Calculated properties

| Compound | Case | Method | Remark | Hafnium 4f7/2 core-electron binding energy shift (ΔCEBE) from the same level in the substrate [eV] |
|---|---|---|---|---|
| surface-hydroxylated m-HfO2(-111) (2.3 OH_t and 2.3 OH_br per nm²) | surface Hf atom (bonded to 6 O, and to Cl of the adsorbate; 1.6 Å below the adsorbate-free surface's top heavy atom; one of 2 alike) beside intact adsorbed NbCl5, adsorbate coverage of 0.76 per nm² | HSE06 ΔSCF on r2SCAN+rVV10 geometries | its lab check passed, but had no case like this; a bond of the surface opens; less sure for a transition metal in a compound | 0.22 |